Calculated properties

diamond cubic Si (Fd-3m), Ge on Si's site next to Te on Si's site, charge +1, spin 1/2, about C3v symmetry, nucleus: Te with 3 Si at 2.63 to 2.64 Å and 1 Ge at 2.73 Å, part of the defect, 2.73 Å from the atom with the most spin by HSE06 hybrid DFT (remark: probably depends on the cell's size; sensitive to the k-mesh; the isotropic part lacks core polarization; in a test radical the isotropic part was over 25% off the all-electron value) -> principal ¹²⁵Te hyperfine value (smallest in size) -3520 MHz, principal ¹²⁵Te hyperfine value (middle in size) -3529 MHz, principal ¹²⁵Te hyperfine value (largest in size) -3529 MHz